1. Na$_{3}$BrCl$_{2}$ [P$\bar{3}$m1, No. 164]: DFT-r2SCAN cell volume per atom 23.4 Å3/atom
2. TaSi [Cmcm, No. 63]: DFT-r2SCAN lowest antisite pair formation energy 3.45 eV
3. Nb$_{2}$Si [I4/mcm, No. 140]: DFT-PBEsol bulk elastic modulus 203 GPa
4. (210) Bi$_{2}$PbO$_{6}$ surface [P4$_{2}$/mnm, No. 136]: DFT-r2SCAN surface energy per unit area 0.67 J/m²